According to SevenNet-l3i5 (machine-learned potential), tetragonal MoAu₂Cu (P4mm) (remark: without LO-TO splitting) has a maximum zone-center phonon frequency (no LO-TO splitting) of 218 cm⁻¹.

According to DFT (PBEsol), AgSnBi (F-43m) (remark: without LO-TO splitting) has a maximum zone-center phonon frequency (no LO-TO splitting) of 109 cm⁻¹.

At the DFT (PBEsol) level, YInAl2N4 (I-4) (remark: without LO-TO splitting) shows a maximum zone-center phonon frequency (no LO-TO splitting) of 673 cm⁻¹.

According to r2SCAN meta-GGA, cubic La₂Rh (Fm3̄m) (remark: without LO-TO splitting) has a maximum zone-center phonon frequency (no LO-TO splitting) of 95 cm⁻¹.

According to DFT (PBEsol), tetragonal barium antimonate (BaSb₂O₆) (P4/mmm) (-1% biaxial strain in the (001) plane) (remark: without LO-TO splitting) has a maximum zone-center phonon frequency (no LO-TO splitting) of 872 cm⁻¹.

According to DFT (PBEsol), rhombohedral barium zirconium sulfide (BaZrS₃) (R3̄c) (remark: without LO-TO splitting) has a maximum zone-center phonon frequency (no LO-TO splitting) of 433 cm⁻¹.

At the r2SCAN meta-GGA level, trigonal ordered In₀.₂₅Ga₀.₇₅P₀.₇₅Sb₀.₂₅ (P3m1) (at 3 GPa) (remark: without LO-TO splitting) shows a maximum zone-center phonon frequency (no LO-TO splitting) of 384 cm⁻¹.

At the DFT (PBEsol) level, rhombohedral Al₅N₂P₃ (R3m) (-0.8% uniaxial strain along [11-20]) (remark: without LO-TO splitting) shows a maximum zone-center phonon frequency (no LO-TO splitting) of 697 cm⁻¹.

According to PET-OMat-S (machine-learned potential), monoclinic AuMgBi (C2/m) (on the lattice of AgMgBi) (remark: without LO-TO splitting) has a maximum zone-center phonon frequency (no LO-TO splitting) of 239 cm⁻¹.

At the r2SCAN meta-GGA level, rhombohedral GaAl₂B₂N₅ (R3m) (remark: without LO-TO splitting) shows a maximum zone-center phonon frequency (no LO-TO splitting) of 1190 cm⁻¹.

At the r2SCAN meta-GGA level, In2CoSn (P63/mmc) (remark: doubtful; without LO-TO splitting) shows a maximum zone-center phonon frequency (no LO-TO splitting) of 158 cm⁻¹.

At the HSE06 hybrid DFT level, Ba2NbSnO6 (P4/mmm) (remark: without LO-TO splitting) shows a maximum zone-center phonon frequency (no LO-TO splitting) of 601 cm⁻¹.

According to HSE06 hybrid DFT, trigonal Nb₂CuCS₂ (P3m1) (remark: without LO-TO splitting) has a maximum zone-center phonon frequency (no LO-TO splitting) of 646 cm⁻¹.

At the DFT (PBEsol) level, cubic strontium hexafluoroplumbate (SrPbF₆) (Fm3̄m) (remark: without LO-TO splitting) shows a maximum zone-center phonon frequency (no LO-TO splitting) of 547 cm⁻¹.

According to Stillinger-Weber (force field), rhombohedral ordered Hg₀.₂Zn₀.₈Te (R3m) (at 1 GPa) (remark: without LO-TO splitting) has a maximum zone-center phonon frequency (no LO-TO splitting) of 280 cm⁻¹.

At the PBE0 level, rhombohedral KZn₂BO₃Cl₂ (R32) (+1.5% biaxial strain in the (0001) plane, other dimensions held) (remark: without LO-TO splitting) shows a maximum zone-center phonon frequency (no LO-TO splitting) of 1255 cm⁻¹.